First-principles data

Compound  Space group  System  Method  Result
ScAuGa  P-62m  Zn substituting for Ga, 11.1% Zn  vdW-DF-C09  density of electronic states g(E) within roughly 0.4 eV on either side of the Fermi level 0.376 states/eV per atom
MgZr2  C2/m  -  r2SCAN meta-GGA  density of electronic states g(E) within roughly 0.4 eV on either side of the Fermi level 0.747 states/eV per atom
Pt2Al3  No. 164  Pb atom occupying a Pt lattice site (Pb_Pt), 1 in every 18 substituted  vdW-DF3-opt1  density of electronic states g(E) within roughly 0.4 eV on either side of the Fermi level 0.184 states/eV per atom
Ti2NbSn  No. 131  Zr atom occupying a Nb lattice site (Zr_Nb), 1 in every 8 substituted  HSE06 hybrid DFT  density of electronic states g(E) within roughly 0.4 eV on either side of the Fermi level 0.951 states/eV per atom
Ba2CaPt7B2  No. 12  neutral Pt-on-Ba antisite defect (Pt_Ba), 36 atoms per supercell  r2SCAN+SOC  density of electronic states g(E) within roughly 0.4 eV on either side of the Fermi level 0.319 states/eV per atom
hcp Ag  -  Cu substitutional (Cu_Ag), 1 in every 36 substituted  AM05  density of electronic states g(E) within roughly 0.4 eV on either side of the Fermi level 0.289 states/eV per atom
Sr12Y6CdAg11  No. 38  -  GGA-PBEsol  density of electronic states g(E) within roughly 0.4 eV on either side of the Fermi level 0.910 states/eV per atom
Fe6SiGe2  P31m  -  GGA-PBEsol  density of electronic states g(E) within roughly 0.4 eV on either side of the Fermi level 0.740 states/eV per atom; spin polarisation near the Fermi level -59.74 %; largest local spin magnetic moment μ_spin 2.308 Bohr magnetons